DFT results

Compound & Space group & System & Functional & Remark & Cleavage energy E$_{cl}$ [J/m^2] \\
\hline
monoclinic USb$_{2}$O$_{6}$ & C2/m, #12 & 2D slab, 1-layer & PET-OMat-S+D3(BJ) (machine-learned potential) & - & 0.7 \\
TiCl2 & Fmm2 & sheet, 3 layers & HSE06+D3 & - & 0.2 \\
monoclinic Sn$_{3}$Zr$_{2}$S$_{7}$Se$_{3}$ & Cm, #8 & 2D slab, N = 2 layers & MACE-MPA-0+D3(BJ) (machine-learned potential) & - & 0.4 \\
monoclinic AlB$_{7}$N$_{4}$P$_{4}$ & Cm, #8 & 2D slab, N = 2 layers & r²SCAN+D3(BJ) & doubtful & 0.5 \\
monoclinic Ga$_{2}$In$_{2}$Se$_{3}$Te & Pm, #6 & 2D slab, 1-layer & r²SCAN+D3(BJ) & - & 0.2 \\
monoclinic MoW$_{3}$S$_{8}$ & Pm, #6 & 2D slab, 1-layer & rev-vdW-DF2 & - & 0.4 \\
rhombohedral Zr$_{2}$HfS$_{3}$Se$_{3}$ & R3, #146 & 2D slab, N = 2 layers & r²SCAN+D3(BJ) & - & 0.4 \\
monoclinic Hf$_{2}$S$_{3}$Se & Pm, #6 & 2D slab, N = 2 layers & HSE06+D3 & - & 0.3 \\
monoclinic HgCa$_{2}$Br$_{6}$ & C2/m, #12 & 2D slab, N = 4 layers & r²SCAN+D3(BJ)-ATM & - & 0.2 \\
monoclinic V$_{2}$PdS$_{2}$Se$_{4}$ & C2/m, #12 & 2D slab, N = 2 layers & r²SCAN+rVV10 & - & 0.4 \\
Ti2Sn3S6Se4 & C2/m & sheet, 1 layer & rVV10 & - & 0.3 \\
orthorhombic CaO$_{4}$Cl$_{2}$ & Ccce, #68 & 2D slab, N = 2 layers & rVV10 & - & 0.4 \\
monoclinic TiS$_{2}$I$_{2}$ & C2/m, #12 & 2D slab, N = 2 layers & PET-OMat-S+D3(BJ) (machine-learned potential) & - & 0.3 \\
ZrSSe & Pmn21 & sheet, 2 layers & r²SCAN+D3(BJ) & - & 0.3 \\
monoclinic MgSb$_{2}$F$_{8}$ & C2/m, #12 & 2D slab, N = 2 layers & HSE06+D3 & - & 0.3 \\
rhombohedral SiC & R3m, #160 & 2D slab, 1-layer & rVV10 & - & 0.4 \\
rhombohedral ZrBrCl & R3m, #160 & 2D slab, N = 4 layers & rVV10 & - & 0.4 \\
monoclinic MnTiS$_{4}$ & P2/m, #10 & 2D slab, N = 2 layers & BEEF-vdW & - & 0.2 \\
monoclinic MnTaTe$_{2}$ & P2$_{1}$/c, #14 & 2D slab, N = 2 layers & r²SCAN+D3(BJ) & - & 0.5 \\
monoclinic BiSeI & P2$_{1}$/m, #11 & 2D slab, 1-layer & rVV10 & - & 0.3 \\
monoclinic InSb$_{3}$STe$_{5}$ & Cm, #8 & 2D slab, N = 3 layers & r²SCAN+D3(BJ) & - & 0.3 \\
monoclinic ZrHfS$_{4}$ & C2/c, #15 & 2D slab, N = 2 layers & rVV10 & - & 0.4 \\
tetragonal H$_{4}$NI & P4/nmm, #129 & 2D slab, N = 2 layers & rVV10 & - & 0.4 \\
monoclinic Zr$_{3}$S$_{2}$Se$_{4}$ & C2/m, #12 & 2D slab, 1-layer & SevenNet-0+D3(BJ) (machine-learned potential) & - & 0.4 \\